DyCo4B (P6/mmm)
functional: r2SCAN meta-GGA
remark: 4f levels left out
computed band gap Eg: 0.00 eV